Calculated properties

r2SCAN gives monoclinic Zr2Pt2SnGe (Pm, No. 6) a distance to the next valence band of 0.00 eV.

r²SCAN+rVV10 predicts that orthorhombic C8H7F3O (P212121, No. 19) has a distance to the next valence band of 0.00 eV.

r²SCAN+rVV10 gives C13H18BrClO3 (P21) a distance to the next valence band of 0.00 eV.

r²SCAN+rVV10 predicts that monoclinic C6H14O5 (P21, No. 4) has a distance to the next valence band of 0.00 eV.

r²SCAN+rVV10 gives triclinic C15H11ClN4 (P-1, No. 2) a distance to the next valence band of 0.13 eV.

r2SCAN predicts that tetragonal Fr3PdH5 (P4/mbm, No. 127) has a distance to the next valence band of 0.87 eV.

r²SCAN+rVV10 gives triclinic Nb2Te9 (P-1, No. 2) a distance to the next valence band of 0.01 eV.

r2SCAN gives Rh2O3 (Pbca) a distance to the next valence band of 0.00 eV.

r2SCAN gives triclinic Na2HfSi2O7 (P-1, No. 2) a distance to the next valence band of 0.07 eV.

r²SCAN+rVV10 gives cubic Fr2NaHoBr6 (Fm-3m, No. 225) a distance to the next valence band of 0.00 eV.

r²SCAN+rVV10 gives orthorhombic SrCa2PbS4 (Imma, No. 74) a distance to the next valence band of 0.34 eV.

r2SCAN gives monoclinic K2HoScS4 (P2/m, No. 10) a distance to the next valence band of 0.01 eV.

r²SCAN+rVV10 predicts that monoclinic C7H9Cl2GaN (C2/m, No. 12) has a distance to the next valence band of 0.51 eV.

r2SCAN gives monoclinic AgW3O9F (Cc, No. 9) a distance to the next valence band of 0.00 eV.

r²SCAN+rVV10 gives monoclinic HI (C2/c, No. 15) a distance to the next valence band of 0.27 eV.

r²SCAN+U+rVV10 gives monoclinic SrIn2TiF8 (P2/m, No. 10) a distance to the next valence band of 1.28 eV.